| Compound | System | Method | Remark | Conduction band minimum below the vacuum level [eV] |
|---|---|---|---|---|
| KI | sheet | LDA | - | 1.3 |
| BiScTe3 | 2D sheet | rSCAN | doubtful | 3.9 |
| ZnAl2Se4 | sheet | PBEsol | - | 3.6 |
| MgI2 | 2D sheet | r2SCAN | - | 2.5 |
| In3Al2GaSe6 | sheet | HSE06@PBE | doubtful | 3.9 |
| Y2Ge2S5 | 2D sheet | vdW-DF | - | 5.6 |
| AsP | 2D sheet | PBEsol | - | 4.0 |
| WMo2S6 | 2D sheet | PBE | - | 4.1 |
| Bi2Te2S | 2D sheet | PBE | doubtful | 4.2 |
| MoS2 | 2D sheet | HSE06@PBE | - | 3.7 |
| AuHO2 | sheet, +0.75% uniaxial strain along a shortest lattice vector | LDA | doubtful | 5.0 |
| SbGaSe2Te | 2D sheet | PW91 | doubtful | 4.4 |
| WSeTe | 2D sheet, +2.4% biaxial strain in its plane | PBE | doubtful | 4.3 |
| InSbSeTe2 | 2D sheet, on the lattice of BiSbSeTe2 | HSE06 | - | 4.9 |
| AlSe | 2D sheet | LDA | - | 3.8 |
| PbO | 2D sheet, +1% biaxial strain in its plane | PBE | - | 2.1 |
| BiSbSe3 | 2D sheet, +1% biaxial strain in its plane | HSEsol | - | 5.2 |
| SnO2 | 2D sheet | HSE06@PBE | - | 5.6 |
| GeSb2Te4 | 2D sheet | LDA | doubtful | 4.8 |
| Bi2Te3 | sheet | PBE+D3 | - | 4.5 |
| PtSSe | 2D sheet, +2% biaxial strain in its plane | PBEsol | - | 4.5 |
| BiCl3 | 2D sheet | PBE | - | 4.4 |
| SnI2 | 2D sheet, on the lattice of GeI2 | MS2 | - | 3.1 |
| GeSe | sheet, +3% biaxial strain in its plane | PBE | - | 3.6 |